DFT results

Within PBE+U, tetragonal Ni2MoO6 [P4_2/mnm, No. 136] is found to have an E_form of -1.36 eV/atom.